Calculated properties

We ran GGA-PBE on TaHf$_{5}$N$_{6}$ in Amm2 and found that its density of states within about 0.4 eV of the Fermi energy is 0.283 states/eV per atom.

When YLaO$_{3}$ in P3m1 is calculated with TPSS (remark: doubtful), the harmonic average of the effective mass of holes over crystal directions is 1.162 m_0.

When FePtAuNi in Pmmm is calculated with PW91 (remark: not the ground state), the total magnetic moment per atom is 1.06 μB/atom.

When InSc$_{5}$N$_{6}$ in P2/m ((001) biaxial strain, ε = +0.8%) is calculated with r²SCAN, the volume is 11.7 Å^3/atom.